Computed values

Compound	Space group	Method	Heat of formation [eV/atom]
barium silver antimonide BaAgSb	P6_3/mmc	mBEEF	-0.94